r2SCAN predicts that P on Si's site near the interface of SiO2 on Si(001) (7.8 Å into the Si from interface 1) (remark: one site in one model; shallow levels aren't counted) has a stable charge q for EV ≤ EF ≤ EC of Si of 1 e.
r2SCAN predicts that a complex of hydrogen with silicon-site phosphorus close to where Si4O5N2 meets (001)-oriented Si (1.0 Å from interface 1 on the Si side) (remark: one site in one model; shallow levels aren't counted) has a stable charge q for EV ≤ EF ≤ EC of Si of 0.00 e.
HISS gives a Sb-substituted Si dangling-bond site (two Si and one O back-bonds) near the HfO2/Si(001) interface (at a depth of 0.6 Å in Si, measured from interface 2 between its lower (001) face and HfO2) (remark: one site in one model; shallow levels aren't counted) a stable charge q for EV ≤ EF ≤ EC of Si of 0.00 e.
HISS predicts that a regular Si atom (as a self-trapping site) near the interface of HfO2/nitrided SiO2 on Si(001) (2.3 Å inside amorphous SiO2 from interface 1 between SiO2 and the upper (001) surface of Si, 4-fold O-coordinated site) (remark: one site in one model; shallow levels aren't counted) has a stable charge q for EV ≤ EF ≤ EC of Si of 0.00 e.
r2SCAN predicts that H interstitial near the Al2O3–Si(001) interface (0.8 Å into the Si from interface 1, the upper (001) face of Si against Al2O3, bonded to 1 O at charge +1, bonded to 1 Si at charge -1) (remark: one site in one model; shallow levels aren't counted; its depth differs with its charge) has a stable charge q for EV ≤ EF ≤ EC of Si of 1 e.
HISS gives a Si dangling bond (backed by three Si, a centre of the Pb family) with P in place of the Si near the interface of Si2N2O on Si(001) (0.9 Å into the Si from interface 1) (remark: one site in one model; shallow levels aren't counted) a stable charge q for EV ≤ EF ≤ EC of Si of 0.00 e.
TASK gives an N vacancy with added 2 H near the interface of Si3N4 on Si(001) (2.1 Å into the amorphous Si3N4 from interface 1) (remark: one site in one model; shallow levels aren't counted; includes a wider rearrangement of the stack; the defect moves or rebonds away from this site) a stable charge q for EV ≤ EF ≤ EC of Si of -1 e.